DFT results

## Hf diffusion along the Cu(111)/Ti-terminated TiN(111) coincidence interface, 4:3 coincidence cell, rotation angle 30°, TiN strained by -2.4% and -2.4%
RPBE results
remark: the same calculation in r2SCAN missed its lab check; an idealized interface; may depend on the cell's width
migration energy of the Hf interstitial or interstitialcy along [-101]: 1.61 eV
migration energy of the Hf interstitial or interstitialcy along [1-21]: 1.61 eV